MnPt<sub>3</sub> (Pm-3m, no. 221), on the lattice of MnFe3 / LDA+SOC / magnetic moment: 0.97 Bohr magnetons per atom [measured: unstrained MnPt3 (Cu3Au type, Pm-3m): saturation moment per atom 1.03 μB (77 K)]
Ba<sub>2</sub>OsBiO<sub>6</sub> (R-3, no. 148), -1.5% uniaxial strain along [1-100] / r²SCAN+D3(BJ) (remark: not the ground state) / magnetic moment: 0.30 Bohr magnetons per atom
Na3MnH6 (No. 148) / r²SCAN / magnetic moment: 0.20 Bohr magnetons per atom
Rb2CuBr3Cl (Amm2) / r²SCAN+rVV10 (remark: not the ground state) / magnetic moment: 0.14 Bohr magnetons per atom
manganese aluminium boride MAB phase, -2% uniaxial strain along [100] / LDA / magnetic moment: 0.13 Bohr magnetons per atom
MnRuSn<sub>4</sub> (I422, no. 97) / PBEsol / magnetic moment: 0.47 Bohr magnetons per atom
GdVO<sub>4</sub> (gadolinium orthovanadate) (P2/c, no. 13), on the lattice of GdTaO4 / r²SCAN / magnetic moment: 1.17 Bohr magnetons per atom
AcCuSeO<sub>6</sub> (P312, no. 149), on the lattice of AcCuTeO6 / PBEsol (remark: doubtful: two programs disagree under PBEsol) / magnetic moment: 0.22 Bohr magnetons per atom
BaCaV2Ni2Sb4 (C222) / AM05 / magnetic moment: 0.24 Bohr magnetons per atom
CaMnSi2O6 (R-3), -2% uniaxial strain along [11-20] / r²SCAN / magnetic moment: 0.50 Bohr magnetons per atom
CoPt<sub>2</sub>Ni<sub>2</sub> (I4mm, no. 107) / LDA (VWN) / magnetic moment: 0.72 Bohr magnetons per atom
spinel MgV<sub>2</sub>O<sub>4</sub>, +1.6% uniaxial strain along [001] / PBEsol+SOC (remark: not the ground state) / magnetic moment: 0.55 Bohr magnetons per atom
Rh<sub>2</sub>Co<sub>3</sub>Ni (C2/m, no. 12), +2% uniaxial strain along [001] / TM / magnetic moment: 1.26 Bohr magnetons per atom
Rh<sub>2</sub>Cu<sub>3</sub> (I4/mmm, no. 139), at 4 GPa / r²SCAN+D3(BJ)-ATM (remark: doubtful) / magnetic moment: 0.33 Bohr magnetons per atom
CsOsF<sub>6</sub> (caesium hexafluoroosmate(V)) (R-3m, no. 166), +2.4% shear strain between [1-100] and [11-20] / HSE06 / magnetic moment: 0.38 Bohr magnetons per atom
MnCo2S4 (P-1) / OFR2 (remark: not the ground state) / magnetic moment: 0.00 Bohr magnetons per atom